DFT (PBEsol) run on CaZrO3 (calcium zirconate), slab cut parallel to the (010) plane, about 10 Å thick (on the ordered crystal's own axes), with Mg for the outermost Ca finished: mean distance to the closest neighbouring atom = 2.048 Å, separation of the outermost nuclei along the surface normal = 8.349 Å, first-neighbor distance from a substitutional site to the film's host atoms = 1.890 Å
r2SCAN+rVV10 run on Cs2AgCuO4 (space group Amm2), (010)-oriented surface, 7.8 Å film (remark: doubtful: it includes the strain energy of another functional's geometry) finished: surface energy γ = 0.3 J m⁻²
r2SCAN meta-GGA run on CrMoAs2 (space group Pmc2_1), (010)-oriented surface, 6.2 Å film finished: WF = 3.3 eV
r2SCAN+SOC run on Co2HfSi2 (space group I4/mmm), Al_Si center, 1 in 10 (remark: doubtful: it includes the strain energy of another functional's geometry) finished: substitution energy = 1.1 eV
HSE06 hybrid DFT run on famatinite (Cu3SbS4) finished: electronic density of states near the Fermi level (within about 0.4 eV) = 0.040 states/eV per atom
r2SCAN meta-GGA run on GeCu2O4 (space group C2/c), Fe_Ge center, 1 in 4 finished: net μ_spin per cell = 4 μ_B, maximum atom-resolved spin moment = 3.463 μ_B
HISS+SOC run on CuI (copper(I) iodide) (space group P-3m1), 2D slab, 3 layers finished: me* = 0.29 mₑ
DFT (PBEsol) run on ZrMnGe, slab cut parallel to the (001) plane, about 14 Å thick (on the ordered crystal's own axes), with Ta for the outermost Zr finished: mean distance to the closest neighbouring atom = 2.508 Å, separation of the outermost nuclei along the surface normal = 9.954 Å, first-neighbor distance from a substitutional site to the film's host atoms = 2.473 Å
HSE06 hybrid DFT run on Nb4RuRhAl6 (space group P-3m1) finished: heat of formation = -0.7 eV atom⁻¹
DFT (PBEsol) run on RuRh3 (space group P6_3/mmc), (0001)-oriented surface, 4.3 Å film (remark: doubtful) finished: electronic density of states near the Fermi level (within about 0.2 eV) = 1.921 states/eV per atom
r2SCAN meta-GGA run on LaIrIn2 (space group Cmcm), (001)-oriented surface, 12.2 Å film finished: WF = 3.9 eV
DFT-LDA run on TiGe2 (titanium digermanide) (space group P6_222) finished: electronic density of states near the Fermi level (within about 0.4 eV) = 0.472 states/eV per atom
DFT (PBEsol) run on BaUSi2O8 (space group Cmcm), neutral Si_i center, 24-atom cell, from the pure elements finished: formation energy = 3.9 eV
r2SCAN+D3(BJ) run on Ti3Nb3GeSi2 (space group P-62m), (10-10) surface, 5.9 Å film finished: electronic density of states near the Fermi level (within about 0.2 eV) = 1.150 states/eV per atom
r2SCAN meta-GGA run on Zn8S3Se4Te (space group P3m1), Ga_Zn center (site 2 of 8), 1 in 24 finished: substitution energy = 1.7 eV
SevenNet-l3i5 (machine-learned potential) run on LaPdNiGe2 (space group P4/nmm) finished: Hill-averaged shear modulus GH = 31.43 GPa, polycrystalline Young's modulus (Hill) = 86.26 GPa, single-crystal elastic constant C11 = 150.4 GPa, single-crystal elastic constant C12 = 77.30 GPa, single-crystal elastic constant C13 = 101.8 GPa, single-crystal elastic constant C33 = 159.7 GPa